DFT results

When Al(N(CH3)2)Cl2 adsorbed on Al/Cu-terminated η2-CuAl(001) (axes b < c < a) is calculated with rev-vdW-DF2, the nearest surface Cu distance from adsorbate Al is 2.36 angstrom, the nearest-neighbour distance from adsorbate Al to surface Al is 2.86 angstrom, the nearest surface Al distance from adsorbate N is 2.02 angstrom, the nearest surface Al distance from adsorbate Cl is 2.40 angstrom, the d(Al–N) in the adsorbate is 1.98 angstrom and the maximum C-N bond length within the adsorbate is 1.49 angstrom.